DFT results

Task: estimate the PET-OMat-S (machine-learned potential) result for Fe2CoPtB2 (Fmm2).
Answer: enthalpy of formation -0.17 eV atom⁻¹